At the PBEsol level, an isolated Au atom adsorbed at the B-type ledge of Cu(111) (triangular microfacet geometry) shows an E(step foot) − E(terrace) of -0.701 eV. At the r2SCAN+rVV10 level, a single Mo adatom at an A step (with a square microfacet) of Ir(111) shows an E(step foot) − E(terrace) of -1.575 eV. According to RPBE, an isolated Ir atom adsorbed at the B-type ledge of Ru(0001) (triangular microfacet geometry) has an E(step foot) − E(terrace) of -0.614 eV. At the RPBE level, a single Rh adatom at an Al-substituted A-type step of Rh(111), with every second edge atom replaced by Al (remark: the added element's arrangement is assumed) shows an E(step foot) − E(terrace) of -1.211 eV.